Within r2SCAN, tetragonal CNTi₂ (P4/mmm) is found to have a net spin moment of 0.00 μB per atom.